First-principles data

NiSnO3 (nickel stannate) [R-3]
functional: TASK
calculated smallest direct gap: 2.258 eV

BiSb3Se2Te4 [R3m]
functional: PET-OMat-S+D3(BJ) (machine-learned potential)
Voigt–Reuss–Hill shear modulus: 19.13 GPa
isotropic Young's modulus in the Voigt–Reuss–Hill (VRH) scheme: 48.32 GPa
Poisson's ratio from the Hill-averaged bulk and shear moduli: 0.263